compound; symmetry; system; functional; remark; result
aqueous cleavage of the Si-O bond of Si(OH)-O at a corner of the cube Si8O12, whose other corners bear H (a cluster model of SiO2) by water (helped by H3PO4); -; 3 extra explicit H2O, [etchant] = 1 M, second alternative to the lowest path found, associative; r2SCAN-D4/SMD//B3LYP-D4; this method missed its lab check; maximum Gibbs energy rise from the reactants or any minimum to a later transition state at 25 °C 98.8 kJ/mol
Ru/o-HfO2/Ru stack in short circuit ((111)-oriented Pca2_1 film, (0001)-oriented metal); -; 6 cation planes thick, hcp Ru strained to fit the film, abrupt single-domain model, polarization counted from cubic fluorite, with 1/2 O added and 1/2 H added for each outermost cation at its top interface, at the top electrode; PBEsol with a finer k-mesh on r2SCAN+rVV10 geometries; "the same calculation in r2SCAN+rVV10 missed its lab check; includes any change in the interface's bonding"; change in electron Schottky barrier height on polarization reversal (P away from minus toward the electrode) 0.14 eV
a shorted capacitor of wurtzite Ga0.67Sc0.33N (0001) between Al-ended NiAl(001) electrodes; -; 8 cation planes thick, ordered alloy with zigzag chains of the rarer cation, CsCl-type NiAl strained to fit the film, abrupt single-domain model, planes counted from the interface that the polarization points away from; r2SCAN+rVV10; not checked against measurements; "out-of-plane component of the cation–anion relative polar displacement for cation layer 7 0.60 angstrom; out-of-plane component of the cation–anion relative polar displacement for cation layer 8 0.65 angstrom"
reaction 5 Ti(N(CH3)2)4(g) + 12 SiHCl3(g) → Ti5Si3(s) + 9 SiCl4(g) + 20 CH3NCH2(g) + 16 H2(g); -; -; ωB97M(2) with measured sublimation enthalpies and rev-vdW-DF2's formation energy of the solid; the same calculation in ωB97M-V missed its lab check; ΔH_rxn(298 K) 22.58 eV
AlClI2 adsorbed on Al/Cu-terminated θ-CuAl2(101); -; -; detailed balance with unit sticking on r2SCAN+rVV10//rev-vdW-DF2; "the same calculation in rev-vdW-DF2 missed its lab check on binding energies; some starts fell apart, so it may be short-lived"; "log₁₀ of the desorption rate coefficient in s⁻¹ at 200 °C -4.7; log₁₀ of the desorption rate coefficient in s⁻¹ at 300 °C -1.0; log₁₀ of the desorption rate coefficient in s⁻¹ at 400 °C 1.6"
Ga dangling bond with two As and one O back-bond near the Al2O3/cation-terminated In0.5Ga0.5As(001) interface; -; 0.5 Å into the In0.5Ga0.5As from interface 1, the upper cation-terminated (001) face of In0.5Ga0.5As against Al2O3, total charge 0, reaction: Ga• + H2 → Ga-H + H; r2SCAN+rVV10; "one path at one site in one model; not checked against measurements"; asymptotic reaction energy (separated reactants to separated products) 1.53 eV
Hf(NMe2)4 on bare IrO2(110); -; coverage 0.83 per nm², reacted: split into HfC8H23N4 (on Ir and O) and H (on Ir), 1 C-H bond opened; vdW-DF2; the thin slab distorts; length of the shortest adsorbate-to-surface Hf-O bond 2.18 angstrom
wurtzite aluminum nitride; -; (Ca_{Al}–Zn_{Al}) defect complex, charge -1, spin 1/2, about Cs symmetry, nucleus: Zn with 4 N at 1.99 to 2.03 Å, part of the defect, 2.03 Å from the atom with the most spin; HSE06; the isotropic part lacks core polarization; "⁶⁷Zn Fermi contact parameter a -20.7 MHz; ⁶⁷Zn dipolar hyperfine coupling T (A∥ = a_iso + 2T) 2.79 MHz"
cubic nickel disilicide; No. 225; carbon trapped by the silicon vacancy, C adjacent to 4 Si, after one Ni hops from its regular site into the Si vacancy; r2SCAN; -; "C Bader charge -2.52 e; Bader atomic volume of carbon 14.6 Å^3"
hydroxylated h-La2O3(0001) with 10.0 OH nm⁻²; -; "Ta atom (in C8H20N2OTa; bonded to 2 N and O, and to 2 O of the surface) of the adsorbed product of the step O-Ta(NtBu)(NEt2)2* + H2O → O-Ta(NtBu)(NEt2)(OH)* + HNEt2 (earlier: Ta(NtBu)(NEt2)3 binds at O-H and loses NEt2 as HNEt2), areal coverage of 0.83 per square nanometer"; r2SCAN ΔSCF on r2SCAN+rVV10 geometries; "not checked against measurements; one of several forms of this termination; the surface is metastable, as it has a lower form; the product may have lower forms; a little less sure, as it converged slowly; less sure for a transition metal in a compound"; "core-level Ta 4f7/2 binding-energy shift (relative to Ta bonded to 4 N in gaseous Ta(NtBu)(NEt2)3) -0.75 eV; final-state (screening) part of the Ta 4f7/2 shift (relative to Ta bonded to 4 N in gaseous Ta(NtBu)(NEt2)3) -0.64 eV"
amorphous In-Ga-Zn oxide (In:Ga:Zn = 1:1:4); -; "Zn atom (bonded to 4 O; 3.94 Å from the defect) at an O vacancy holding one H (charge -1; as H on metal; the missing O was bonded to 1 In and 2 Zn; nearest metals Zn at 1.6 Å, Zn at 1.8 Å, In at 1.8 Å, In at 2.8 Å and Zn at 2.8 Å)"; r2SCAN; "such values missed their lab check; a learned potential made the glass; metals trap two of the electrons, and in HSE06 such forms are almost never as stable as charge +1; the sign means little, as η is near 1"; "⁶⁷Zn quadrupole coupling constant (C_Q) -12.0 MHz; electric field gradient asymmetry parameter 0.93"
an O vacancy near the interface of GeO2 on Ge(111); -; 3.0 Å into the amorphous GeO2 from interface 1, at a site bonded to 2 Ge, Fermi level at the VBM of Ge, against O2 molecules; HISS; "one site in one model; not converged with the cell's size; not checked against measurements"; defect formation energy E_f for q = +2 5.04 eV
Ca-doped, O-deficient Pca2_1 Hf0.5Zr0.5O2 with Ca on 3.12% of cation sites and O vacancies on 1.56% (charge-compensating) plus 1.56% (uncompensated) of the O sites; -; zero pressure, one Zr16Hf15CaO62 SQS; HSE06; not checked against measurements; "mean strain-clamped static permittivity, electronic plus ionic 23.5; mean optical dielectric constant 4.66; static dielectric constant along the long a axis at fixed strain 20.7; b-axis static k value at fixed strain 24.8; static dielectric tensor component ε_33 at fixed strain, with 3 along the polar axis c 25.1"
gaseous Y(NMe2)3⁺; -; doublet, cation of: tris(dimethylamido)yttrium; ωB97X-D3(BJ); -; "shortest central atom–ligand distance d(Y–N) 2.080 angstrom; longest Y–N distance from the central atom to a ligand 2.400 angstrom; N-Y-N bond angle (min.) 99 deg; largest N–Y–N bond angle 116 deg"
interstitially incorporated Ni in amorphous ZrSiO4; -; q = 0 e, averaged over the simulation cells; r2SCAN; a learned potential made the glass; "Bader atomic charge of Ni at the migration starting point 0.29 e; M_tot at the migration IS 0.0 μB; minimum Ni–neighbour separation at the beginning of the migration path 1.82 angstrom; network deformation energy of the glass in the initial configuration of the diffusion hop 0.82 eV"
beta-silicon carbide; -; Ag_{Si}, net magnetization 2 μB (q = +1), 3 μB (q = 0); HSE06; such values missed their lab check; PL FWHM (0 K, electron capture, initial charge +1) 0.31 eV